How well do first-principles methods describe Np (P4/nmm)?

Lattice constant c. Calculations give 3.405 Å with GGA-PBEsol and 3.475 Å with r²SCAN. Measurements give 3.39 Å (β (Ad), form stable at 278-540 C).

Lattice constant a. Calculations give 4.558 Å with GGA-PBEsol and 4.57 Å with r²SCAN. In the lab it is 4.9 Å (β (Ad), form stable at 278-540 C).

Density. Calculations give 21.69 g/cm³ with r²SCAN and 22.26 g/cm³ with GGA-PBEsol. In the lab it is 19.36 g/cm³ (β, tetragonal, phase stable 553-850 K) and 19.4 g/cm³ (β, tetragonal, high-temperature phase).